Simulation summary

r²SCAN-D4//ωB97X-D3(BJ) run on gas-phase dissociative electron attachment e⁻ + Ru(acac)2 → Ru(acac) + acac⁻, acac: acetylacetonato (remark: not checked against measurements; a ground state's spin is unsure) finished: thermochemical threshold energy at 0 K = 2.04 eV
CCSD(T)//ωB97X-D3(BJ) run on gas-phase ion-pair formation e⁻ + isoprene → CH3C(CH2)CHCH⁺ (rearranged) + H⁻ + e⁻, parent molecule: 2-methyl-1,3-butadiene (remark: not checked against measurements) finished: thermochemical threshold energy at 0 K = 10.95 eV
PBE0-D3(BJ)//ωB97X-D3(BJ) run on the gas-phase ion-pair formation e⁻ + GeF2(OH) → GeF(OH)⁺ + F⁻ + e⁻ (remark: not checked against measurements) finished: thermochemical threshold energy at 0 K = 10.18 eV
r²SCAN-D4//ωB97X-D3(BJ) run on gas-phase dissociative electron attachment e⁻ + SiH2(nPr) → SiH(nPr)⁻ + H (remark: not checked against measurements) finished: thermochemical threshold energy at 0 K = 2.10 eV
ωB97M-V//ωB97X-D3(BJ) run on the gas-phase dissociative electron attachment e⁻ + SnH3(SiH3) → SnH3⁻ + SiH3 (remark: not checked against measurements) finished: thermochemical threshold energy at 0 K = 0.99 eV
CCSD(T)//ωB97X-D3(BJ) run on the gas-phase ion-pair formation e⁻ + Te(NMe2)(OH) → Te(NMe2)⁺ + OH⁻ + e⁻ (remark: not checked against measurements) finished: thermochemical threshold energy at 0 K = 8.36 eV
B2GP-PLYP-D3(BJ)//ωB97X-D3(BJ) run on gas-phase electron–BCl2(AsH3) collision process yielding the BCl(AsH3)⁺ fragment ion, a neutral Cl atom and 2 free electrons (remark: not checked against measurements) finished: thermochemical threshold energy at 0 K = 11.02 eV
PBE0-D3(BJ)//ωB97X-D3(BJ) run on electron-impact ion-pair formation from gas-phase CH2(SiH3)2 giving rearranged SiH3CH2SiH2⁺ and H⁻, parent molecule: 1,3-disilapropane (remark: not checked against measurements) finished: thermochemical threshold energy at 0 K = 9.74 eV